(100)-oriented BaMnAs2O8 surface [C2/m], d_slab = 12.1 Å; r2SCAN+rVV10 (remark: not the ground state); total magnetic moment per atom 0.14 μ_B/atom